Simulation summary

[PBEsol] Rb2Ca2SbBi [P4mm, tetragonal], +1.5% [100] uniaxial strain: volume = 41.0 Å³/atom
[optB88-vdW] ordered Mg0.2Hg0.2Zn0.6Te [R3m, rhombohedral]: formation energy = -0.46 eV/atom
[revTPSS] W2GaC [P6_3/mmc, hexagonal], under 1.5 GPa pressure: volume = 12.9 Å³/atom
[PBEsol] ordered MgSe0.25Te0.75 [I-42m, tetragonal], +1.6% biaxial (001) strain at constant perpendicular cell length: static dielectric constant = 8.1
[PBEsol] Sr2NaLaIr [P4/mmm, tetragonal]: resistivity times mean free path, ρλ (in the basal plane) = 28.62 10⁻¹⁶ Ω m², resistivity times mean free path, ρλ (along c) = 29.08 10⁻¹⁶ Ω m², Poisson's ratio (Hill average) = 0.279, longitudinal speed of sound in a polycrystal = 3.420 km/s, transverse speed of sound in a polycrystal = 1.894 km/s, elastic Debye temperature = 185.4 K
[PBEsol] YWO4 [Cmmm, orthorhombic]: elastic Debye temperature = 448.5 K
[PBEsol] ZnVN2 [R-3m], on the lattice of MgVN2: density of states within about 0.2 eV of the Fermi level = 0.626 states/eV per atom, mean Fermi velocity = 2.761 10⁵ m/s, Drude plasma energy (mean over directions) = 4.170 eV, Drude plasma energy (in the basal plane) = 4.984 eV, Drude plasma energy (along c) = 1.579 eV, resistivity times mean free path, ρλ (mean over directions) = 9.069 10⁻¹⁶ Ω m²
[MACE-MPA-0 (machine-learned potential)] ScO2 [P-1], +2% uniaxial strain along [001] (remark: without LO-TO splitting): highest zone-center phonon = 1004 cm-1